Simulation summary

monoclinic CdPb3Se4 (#12), +1.5% equibiaxial strain in (100) by PBEsol (remark: doubtful) -> hole effective mass (harmonic mean over directions) 0.226 m₀
orthorhombic ordered Sn0.75Si0.25O2 (#47), +2% equibiaxial strain in (010) by PBE -> hole effective mass (harmonic mean over directions) 2.107 m₀, total energy per atom referenced to zero strain 12.80 meV per atom, mean biaxial stress (tension positive) 8.568 GPa
monoclinic ordered Cd0.5Zn0.5WO4 (#3), (100) biaxial strain, ε∥ = +3%, ε⊥ = 0 by PBE (remark: doubtful) -> hole effective mass (harmonic mean over directions) 1.366 m₀
monoclinic CuF4Na2 (#14), +3% [010] uniaxial strain, lateral dimensions fixed by PBE (remark: doubtful) -> hole effective mass (harmonic mean over directions) 8.482 m₀